According to AM05, Sc8AlGaN10 (space group R-3m, #166) (remark: doubtful: it includes the strain energy of another functional's geometry) has an alloy formation enthalpy from the R-3m parent compounds Sc4GaN5 and Sc4AlN5 of 0.709 meV/atom.